Simulation summary

| Crystal | Symmetry | Case | Theory | Result |
|---|---|---|---|---|
| HfNbSn | I4/mmm | (100) facet, 4.0 Å thick | r2SCAN+SOC | work function Φ 4.12 eV |
| Hf3Rh2In3 | P-62m | Ir substituting for Rh, 1 in 6 | r²SCAN | density of states within about 0.4 eV of the Fermi energy 0.424 states/eV per atom |
| VFeRh₁₄ | P4/mmm | Pt_Rh (site 4 of 5), site fraction 1/28 | GGA-PBEsol | density of states within about 0.4 eV of the Fermi energy 1.197 states/eV per atom; spin polarisation in the vicinity of the Fermi level 3.13 %; total magnetization of the cell 6.327 μB; largest atomic spin magnetic moment 2.883 μB |
| tetragonal BaMoO₄ | - | Cd_Mo, site fraction 1/4 | r²SCAN | total magnetization of the cell 4 μB; largest atomic spin magnetic moment 0.871 μB |
| CaNi2In2 | C2/m | (010) surface, 6.0 Å film | HSE12s | calculated E_gap 0.00 eV |
| φ-AgIn2 | I4/mcm | Ta substituting for In, 1 in 16 | MACE-MPA-0 (machine-learned potential) | substitution energy 1.98 eV |
| ordered Cd₀.₇₅Zn₀.₂₅Te₀.₅Se₀.₅ | C2 | - | GGA-PBEsol | ρ 5.797 g cm⁻³; mean nearest-neighbour (NN) spacing 2.568 Å; a 13.71 Å; unit-cell parameter b 6.168 Å; unit-cell parameter c 6.163 Å; angle β between the conventional lattice vectors a and c 116.2 ° |
| Ge₃N₄ | I4₁/amd | B_Ge (4-fold site), site fraction 1/12 | vdW-DF2 | substitution energy 1.81 eV |
| Sc₃PtZn₃Si₂ | P-62m | (10-10) facet, 5.6 Å thick | r2SCAN+SOC | density of states within about 0.2 eV of the Fermi energy 0.401 states/eV per atom |
| Zr₂TiRuN₄ | P2₁/m | - | HSE | density of states within about 0.4 eV of the Fermi energy 0.178 states/eV per atom |
| Y₄IrAg₃ | P4/mmm | - | PET-OMat-S (machine-learned potential) | formation energy -0.48 eV atom⁻¹ |
| ZrNiGa | P-62m | (10-10) facet, 11.8 Å thick | HSE | calculated E_gap 0.00 eV |